First-principles data

α-cristobalite SiO2(101) with 4.9 single silanols per nm², intact adsorbed imidazole, coverage 0.61 per nm²
functional: r2SCAN on r2SCAN+rVV10 geometries
shift of the vacuum level by the adsorbate (relative to the adsorbate-free surface): -0.17 eV

hydroxylated monoclinic HfO2 (-111) facet with 2.3 terminal OH and 2.3 μ-OH groups per nm², adsorbed product of the step O-H* + O-Hf(OH)3* → (O)2Hf(OH)2* + H2O (earlier: HfCl4 binds at O-H and loses Cl as HCl, then H2O replaces the grafted group's Cl with OH, releasing HCl (three times)), adsorbate coverage of 0.76 per nm²
functional: r2SCAN on r2SCAN+rVV10 geometries
remark: the product may have lower forms
shift of the vacuum level by the adsorbate (relative to the adsorbate-free surface): -0.39 eV

hydroxyl-terminated α-Al2O3(0001) at a bridging OH coverage of 15.3 nm⁻², adsorbed product of the step O-HfCl3* + H2O → O-HfCl2(OH)* + HCl (earlier: HfCl4 binds at O-H and loses Cl as HCl), adsorbate coverage of 0.73 per nm²
functional: r2SCAN on r2SCAN+rVV10 geometries
remark: the product may have lower forms
shift of the vacuum level by the adsorbate (relative to the adsorbate-free surface): 1.09 eV

Si(100)-(2×1):H,OH with one of each on every dimer and all OH along the same edge of the row, intact adsorbed Ta(NMe2)5, adsorbate coverage of 0.85 per nm²
functional: r2SCAN on r2SCAN+rVV10 geometries
shift of the vacuum level by the adsorbate (relative to the adsorbate-free surface): -0.34 eV

AlN(0001) with 75% NH2 and 25% NH3 on the top-layer Al sites, reacted hexafluorobutadiene (split into C4HF5 (with H from the slab, on N) and F (with no bond to the surface)), adsorbate coverage of 1.00 per nm²
functional: r2SCAN on r2SCAN+rVV10 geometries
remark: the slab has an unscreened polarization field; other products may be lower
shift of the vacuum level by the adsorbate (relative to the adsorbate-free surface): 1.80 eV

clean amorphous InGaZnO4 surface, intact adsorbed Ru(EtCp)2, adsorbate coverage of 0.86 per nm²
functional: r2SCAN on r2SCAN+rVV10 geometries
remark: one small patch, and a learned potential made the glass; a bond of the surface opens
shift of the vacuum level by the adsorbate (relative to the adsorbate-free surface): -1.92 eV

β-Si3N4(10-10) termination carrying 4.5 NH2 + 4.5 NH per nm², adsorbed product of the step N-H* + SiMe3(NMe2) → N-SiMe3* + HNMe2, adsorbate coverage of 0.76 per nm²
functional: r2SCAN on r2SCAN+rVV10 geometries
remark: the product may have lower forms
shift of the vacuum level by the adsorbate (relative to the adsorbate-free surface): 0.00 eV